DFT results

formula & space group & system & method & net spin magnetization integrated over the cell [Bohr magnetons] & largest single-site spin moment (m_max) [Bohr magnetons] \\
\hline
rhombohedral yttrium nickel zinc oxide (Y₂NiZnO₆) & R3̄ & Al substitutional on Zn, 1/4 substitution & r2SCAN+rVV10 & 1 & 0.370 \\
lithium niobite (LiNbO₂) & - & Sc substitutional on Nb, 1/8 substitution & LDA & 0.072 & 0.013 \\